GGA-PBE run on MoCoCu2 (#38) finished: d_max from Co to its first coordination shell = 2.677 angstrom
GGA-PBEsol run on hcp Zr, +2.25% [0001]/[1-100] shear strain (remark: without LO-TO splitting) finished: highest-frequency Γ mode without LO–TO splitting = 168 cm⁻¹
PET-OMat-S (machine-learned potential) run on TaSi4Ge5 (Cm) finished: bulk modulus B0 = 69 GPa
SCAN run on SnGe2SiO8 (#44) finished: conduction-band effective mass = 0.27 mₑ